Computed values

formula, case, functional, remark, "solution energy E_sol at the lowest-energy site (gas-phase reference, negative = bound, median over 5 simulation cells) [eV]"
amorphous Si40O70 cell representing SiOₓ at x = 1.75, one triplet O2 molecule, r2SCAN on r2SCAN+rVV10 geometries, not checked against measurements; the glass is a bond-switching model; the search can miss sites where the gas takes an electron or reacts, -0.11
glassy Na2Si2O5, one H2O molecule, r2SCAN on r2SCAN+rVV10 geometries, "not checked against measurements; a learned potential made the glass; for the intact gas, which may also react with the glass", -1.14